{"formula": "Br-doped ZnTe (F-43m, 2.8×10²⁰ cm⁻³, 1.56% of Te sites substituted)", "case": "without spin-orbit coupling, r2SCAN+rVV10 cell size and shape kept as before doping, periodically spaced neutral dopants", "xc": "r2SCAN meta-GGA", "remark": "the same calculation in HSE06 missed its lab check; the sampled k-points may miss some valleys", "electron optical mass [m₀]": 0.234, "unscreened Drude plasma energy [eV]": 1.28}
{"formula": "selenium-doped c-BN (F-43m) (Se on 6.25% of N sites, 5.3×10²¹ Se atoms per cm³)", "case": "periodic dopants in the neutral charge state, lattice vectors of the r2SCAN-relaxed undoped host, spin-orbit effects omitted", "xc": "r2SCAN meta-GGA", "remark": "the same calculation in HSE06 missed its lab check", "electron optical mass [m₀]": 0.485, "unscreened Drude plasma energy [eV]": 3.89}
{"formula": "rutile GeO2:H (P42/mnm) with H_O on 2.08% of O sites, 1.5×10²¹ cm⁻³", "case": "periodic dopants in the neutral charge state, lattice vectors of the r2SCAN-relaxed undoped host, spin-orbit effects omitted", "xc": "r2SCAN meta-GGA", "remark": "the same calculation in HSE06 missed its lab check; the mass is rough, as the band is strongly mixed", "electron optical mass [m₀]": 0.779, "unscreened Drude plasma energy [eV]": 1.62}
{"formula": "γ-InSe (R3m) doped with Br on 3.12% of the Se sites (5.3×10²⁰ cm⁻³)", "case": "bulk layered structure, periodic neutral dopants, site beside 3 In in the upper half of the layer (along z), host r2SCAN+rVV10 lattice, Wyckoff site symmetry 3m, SOC off", "xc": "HSE06 on r2SCAN+rVV10 geometries", "remark": "this method missed its lab check; another form is close in energy, and other methods may prefer it; the sampled k-points may miss some valleys", "electron optical mass [m₀]": 0.337, "unscreened Drude plasma energy [eV]": 1.47}
{"formula": "BP (F-43m) with 3.12% of the B atoms replaced by C (1.3×10²¹ cm⁻³)", "case": "periodic dopants in the neutral charge state, lattice vectors of the r2SCAN-relaxed undoped host, spin-orbit effects omitted", "xc": "TASK on r2SCAN geometries", "remark": "the same calculation in HSE06 missed its lab check; the mass is rough, as the band is strongly mixed", "electron optical mass [m₀]": 0.405, "unscreened Drude plasma energy [eV]": 2.14}
{"formula": "Te-doped AlP (F-43m, 7.6×10²⁰ cm⁻³, 3.12% of P sites substituted)", "case": "periodic dopants in the neutral charge state, lattice vectors of the r2SCAN-relaxed undoped host, spin-orbit effects omitted", "xc": "TASK on r2SCAN geometries", "remark": "the same calculation in HSE06 missed its lab check", "electron optical mass [m₀]": 0.390, "unscreened Drude plasma energy [eV]": 1.64}
{"formula": "Se-doped 3C-SiC (F-43m, 7.6×10²⁰ cm⁻³, 1.56% of C sites substituted)", "case": "periodic dopants in the neutral charge state, lattice vectors of the r2SCAN-relaxed undoped host, spin-orbit effects omitted", "xc": "r2SCAN meta-GGA", "remark": "the same calculation in HSE06 missed its lab check", "electron optical mass [m₀]": 0.370, "unscreened Drude plasma energy [eV]": 2.37}
{"formula": "In_Cd-doped wurtzite CdSe (P63mc, 6.25% of Cd sites, 1.1×10²¹ cm⁻³)", "case": "without spin-orbit coupling, r2SCAN+rVV10 cell size and shape kept as before doping, periodically spaced neutral dopants", "xc": "r2SCAN meta-GGA", "remark": "the same calculation in HSE06 missed its lab check; the mass is rough, as the band is strongly mixed", "electron optical mass [m₀]": 0.504, "unscreened Drude plasma energy [eV]": 1.73}